crystal	symmetry	case	method	remark	isotropic ²⁷Al hyperfine coupling a [MHz]	axial ²⁷Al hyperfine coupling b (A∥ = a + 2b) [MHz]
corundum (Al₂O₃)	-	Irᵢ, charge 0, spin 1/2, about C1 symmetry, nucleus: Al with 5 O at 1.80 to 2.02 Å, 2.4 Å from the atom with the most spin	r²SCAN on HSE06 geometries	this charge is never the stable one; the isotropic part lacks core polarization	-22.2	-0.58
wurtzite AlN	P63mc	Sc on Al's site next to a vacancy of N, charge -1, spin 1, about Cs symmetry, nucleus: Al with 3 N at 1.91 to 1.93 Å, 2.82 Å from the atom with the most spin	PBEsol on HSE06 geometries	the isotropic part lacks core polarization	117	8.27